DD-r²SCAN run on HfZrO4 (Pc), Ta on Hf's site, net spin 0 μB at charge +1 and 1 μB at charge 0 (remark: the host also self-traps holes; such values missed their lab check) finished: FWHM at 0 K of the luminescence from hole capture by a centre of charge 0 = 0.56 eV
DFT-r2SCAN run on MgO, C atom occupying an O lattice site (CO), total magnetization (μB): 1 for q = +3, 2 for q = +2, metastable minimum for q = +2 (remark: it has rearranged away from the named sites; one charge is never the lowest (negative U); a lower electronic state was found; such values missed their lab check) finished: photoluminescence linewidth at 0 K for recombination of a conduction-band electron with the defect in charge state +3 = 0.63 eV, FWHM at 0 K of the luminescence from hole capture by a centre of charge +2 = 0.64 eV
DFT-HSE06 run on c-BN, B on the N site (BN), spin-polarized, total moment 1 μB at charge state -1 and 0 μB at charge state -2 (remark: such values missed their lab check) finished: photoluminescence linewidth at 0 K for recombination of a conduction-band electron with the defect in charge state -1 = 0.74 eV
DFT-r2SCAN run on GaAs, interstitial W atom (W_i), spin-polarized, total moment 2 μB at charge state +2 and 1 μB at charge state +1 (remark: such values missed their lab check) finished: photoluminescence linewidth at 0 K for recombination of a conduction-band electron with the defect in charge state +2 = 0.11 eV
DD-r²SCAN run on GaP, Nb atom occupying a Ga lattice site (NbGa), spin-polarized, total moment 2 μB at charge state 0 and 1 μB at charge state -1 (remark: the spin is unsure; such values missed their lab check) finished: FWHM at 0 K of the luminescence from hole capture by a centre of charge -1 = 0.12 eV
DFT-r2SCAN run on 4H-SiC (P6_3mc), Mg-Mg pair (MgSi–MgSi), Si h site and Si k site, spin polarization 2 μB at q=0, 3 μB at q=-1, metastable atomic arrangement at q=-1 (remark: the spin is unsure; may be a broken-symmetry spin state; such values missed their lab check) finished: photoluminescence linewidth at 0 K for recombination of a conduction-band electron with the defect in charge state 0 = 0.28 eV
DFT-r2SCAN run on α-Al2O3 (R-3c), interstitial Fe atom (Fe_i), spin-polarized, total moment 2 μB at charge state +4 and 1 μB at charge state +3 (remark: an unsure charge correction; one charge would lose its carrier to a band; such values missed their lab check) finished: photoluminescence linewidth at 0 K for recombination of a conduction-band electron with the defect in charge state +4 = 0.68 eV
DFT-r2SCAN run on GaN, vacancy-Mg pair (VN–MgGa), spin-polarized, total moment 0 μB at charge state +2 and 1 μB at charge state +1 (remark: one charge is never the lowest (negative U); such values missed their lab check) finished: photoluminescence linewidth at 0 K for recombination of a conduction-band electron with the defect in charge state +2 = 0.41 eV
DD-r²SCAN run on AlAs, As monovacancy (VAs), spin-polarized, total moment 0 μB at charge state +1 and 1 μB at charge state 0 (remark: one charge is never the lowest (negative U); such values missed their lab check) finished: FWHM at 0 K of the luminescence from hole capture by a centre of charge 0 = 0.23 eV
DFT-r2SCAN run on monoclinic HfO2 (P21/c), C on O's site next to Sn on Hf's site, on the O site with 3 Hf neighbours at a mean 2.08 Å, net spin 2 μB at charge 0 and 1 μB at charge -1, in a metastable form at charge -1 (remark: one charge is never the lowest (negative U); the spin is unsure; the host also self-traps holes; such values missed their lab check) finished: FWHM at 0 K of the luminescence from hole capture by a centre of charge -1 = 0.49 eV
DD-r²SCAN run on wurtzite BeO (P6_3mc), B atom occupying a Be lattice site (BBe), total magnetization (μB): 1 for q = -2, 0 for q = -3, metastable minimum for q = -3 (remark: it has rearranged away from the named sites; one charge is never the lowest (negative U); such values missed their lab check) finished: FWHM at 0 K of the luminescence from hole capture by a centre of charge -3 = 0.75 eV
DFT-r2SCAN run on diamond (C), substitutional Cl (ClC), spin-polarized, total moment 3 μB at charge state 0 and 2 μB at charge state -1 (remark: the spin is unsure; such values missed their lab check) finished: photoluminescence linewidth at 0 K for recombination of a conduction-band electron with the defect in charge state 0 = 0.32 eV, FWHM at 0 K of the luminescence from hole capture by a centre of charge -1 = 0.35 eV
HISS run on orthorhombic Si2N2O (Cmc2_1), B atom occupying a Si lattice site (BSi), spin-polarized, total moment 2 μB at charge state +1 and 1 μB at charge state 0 (remark: such values missed their lab check) finished: photoluminescence linewidth at 0 K for recombination of a conduction-band electron with the defect in charge state +1 = 0.75 eV
DD-r²SCAN run on β-Ga2O3 (C2/m), Nb atom occupying a Ga lattice site (NbGa), Ga site with 6 O ligands, mean bond length 2.00 Å, net spin moment 0 μB when the charge is +2 and 1 μB when it is +1 (remark: such values missed their lab check) finished: photoluminescence linewidth at 0 K for recombination of a conduction-band electron with the defect in charge state +2 = 0.59 eV
DD-r²SCAN run on baddeleyite (ZrO2), Fe atom occupying a Zr lattice site (FeZr), spin-polarized, total moment 5 μB at charge state -1 and 4 μB at charge state -2 (remark: the host also self-traps holes; such values missed their lab check) finished: FWHM at 0 K of the luminescence from hole capture by a centre of charge -2 = 0.56 eV
DD-r²SCAN run on bixbyite In2O3 (Ia-3), Zn on In's site, on the In site with 6 O neighbours at a mean 2.19 Å, net spin 1 μB at charge 0 and 0 μB at charge -1, in a metastable form at charge 0 (remark: the same atoms are lower as another defect; the host also self-traps holes; such values missed their lab check) finished: FWHM at 0 K of the luminescence from hole capture by a centre of charge -1 = 0.33 eV